DFT results

* breithauptite (NiSb) (P63/mmc), Fe substituting for Ni, 6.25% Fe: DFT-PBEsol lattice constant a 3.910 Å, lattice constant c 5.076 Å, mean distance from the doped site to its 8 nearest neighbours 2.564 Å, change in volume per atom -0.224 %
* Mg₂GeO₄ (P-3m1, No. 164): DFT-PBE lattice constant a 6.066 Å, lattice constant c 4.993 Å
* Si₂GeSn (P3m1, No. 156), As incorporated on the Ge sublattice (As_Ge) (next to 1 Si and 3 Sn), 1 in 8: DFT (LDA) lattice constant a 4.039 Å, lattice constant c 13.29 Å, mean distance from the doped site to its 4 nearest neighbours 2.557 Å, change in volume per atom 0.097 %
* SnIn₂Ag₉ (P2/m, No. 10), Li incorporated on the Ag sublattice (Li_Ag) (site 4 of 4), 1 in 18: DFT-PBEsol lattice constant a 5.942 Å, lattice constant b 4.030 Å, lattice constant c 9.398 Å, mean distance from the doped site to its 12 nearest neighbours 2.919 Å, change in volume per atom -0.434 %
* WCrN₂ (Pmm2, No. 25), Ta incorporated on the W sublattice (Ta_W), 25% Ta: DFT-PBEsol lattice constant a 2.743 Å, lattice constant b 2.781 Å, lattice constant c 4.787 Å, mean distance from the doped site to its 6 nearest neighbours 2.142 Å, change in volume per atom 0.759 %
* Ge6S3Se2Te (P3m1), Al substituting for Ge (site 6 of 6), 5.56% Al: DFT-PBEsol lattice constant a 3.898 Å, lattice constant c 19.20 Å, mean distance from the doped site to its 6 nearest neighbours 2.649 Å, change in volume per atom -0.230 %
* MnS (R-3m, No. 166): DFT-r2SCAN lattice constant a 3.658 Å, lattice constant c 8.913 Å
* Al₅PAs₄ (I-4, No. 82): DFT-PBEsol lattice constant a 8.920 Å, lattice constant c 5.642 Å